Calculated properties

crystal; space group; system; experiment; theory; remark; result
HfZrO4; Pmmn; (100) surface, 5.4 Å film; -; HSE06@PBE; -; calculated direct band gap 4.428 eV
ordered Hf0.5Ti0.5O2(100) slab; C2/m; 5.1 Å film; -; DFT-PBEsol; doubtful: it includes the strain energy of another functional's geometry; γ_surf 1.15 J/m^2
SnZrSTe3; -; two-dimensional crystal; -; DFT (LDA); -; E_form -0.52 eV atom⁻¹
Fe2ThCSi; Cmcm; neutral Th antisite on the Fe site (Th_Fe), 30-atom cell; -; DFT-r2SCAN; -; DOS near E_F (about ±0.4 eV) 0.603 states/eV per atom
GaAlPAs; Pmm2; neutral P vacancy (site 2 of 3), 24-atom cell, from the pure elements; -; DFT-r2SCAN; doubtful: the cells may differ in a second way, such as a distortion that only some of them made, so their differences needn't come from the stated change; defect formation energy 3.85 eV
ordered GaP0.2As0.8; R3m; -; GaP0.2As0.8 (alloy, F-43m): band gap = 1.65 eV (300 K, direct, electroreflectance); DFT-HSE06; -; calculated direct band gap 1.251 eV
Al2GaPAs2; P3m1; neutral Ga vacancy defect (Vac_Ga), 24-atom cell, from the pure elements; -; DFT-PBEsol; doubtful; defect formation energy 3.50 eV
Al3CuNi; P3m1; -; -; PET-OMat-S (machine-learned potential); -; E_form -0.43 eV atom⁻¹